First-principles data

Crystal & System & Functional & Remark & Energy of the transition state less that on the clean surface, both relative to the gas [eV] \\
\hline
reaction MoH2Cp2* → MoH2(cyclo[CCHCHCHCH])(Cp)* + H* on Mo(110) precovered with 11.4 NH per nm² & A = 1.75 nm² & rev-vdW-DF2 & this method missed its lab check on clean surfaces' barriers; the layer rearranges into a higher form than its reference, and a lower one may exist; the barrier may be too low, as DFT didn't follow the whole path; it binds differently on the clean surface & 4.41 \\
Ru(CO)4* → Ru(CO)3* + CO* on Ru(0001) precovered with 7.9 O atoms/nm² & A = 1.02 nm² & rev-vdW-DF2 & this method missed its lab check on clean surfaces' barriers; the clean surface's value is doubtful & 1.38 \\
reaction Rh(C2H4)2(Cp)* + O* → Rh(cyclo[CCHCHCHCH])(C2H4)2* + OH* on Rh(111) precovered with 5.1 O per nm² & A = 1.57 nm² & rev-vdW-DF2 & this method missed its lab check on clean surfaces' barriers; the clean surface's cell may differ in width & 0.45 \\